With r²SCAN+rVV10, we obtain for gallium chromium telluride (Ga₃CrTe₆) in R3̄m an enthalpy of formation of -0.29 eV atom⁻¹.
With r²SCAN+rVV10, we obtain for AuIn₂Bi intermetallic in P3̄m1 a theoretical density of 10.06 g/cc, a decomposition energy (negative if stable) of 70 meV per atom, an E_coh per atom of 3.06 eV atom⁻¹ and a Fermi-level density of states of 0.36 per eV per atom.
Calculations on LaMnO3 in P63cm with r²SCAN+U yield a theoretical density of 5.61 g/cc, a decomposition energy (negative if stable) of 108 meV per atom and a Fermi-level density of states of 0.02 per eV per atom. Measurements on LaMnO3 (phase not stated) find a density of 6600 kg/m³, or 6.6 g/cm³ (298 K, theoretical density from lattice constants).
Calculations on 1T-VSe2 in P-3m1 with PBEsol+DMFT at 600 K with a fixed double counting, paramagnetic yield an energy gap from paramagnetic DMFT of 0.0 eV, a DMFT mass enhancement of 1.64, a Sommerfeld parameter γ per f.u. in dynamical mean-field theory (DMFT) of 12.5 mJ/(mol K²), a largest DMFT instantaneous on-site magnetic moment (z component) of 1.93 μB and a largest long-lived local moment along one axis in paramagnetic DMFT of 0.64 μB.
With r²SCAN, we obtain for NaYbSiO₄ in Pnma a G of 52 GPa and an E of 134 GPa.
Calculations on hafnium iron silicide (HfFe₂Si₂) in Pbcm with r²SCAN yield an enthalpy of formation of -0.54 eV atom⁻¹.
Calculations on iron thorium nitride (FeTh₂N₄) in I4/mmm with GGA-PBEsol yield a volume per atom of 12.4 Å^3/atom.
Calculations on hexagonal cuprous phosphide (213̄1) with r²SCAN+rVV10 yield a surface formation energy of 1.18 J/m2.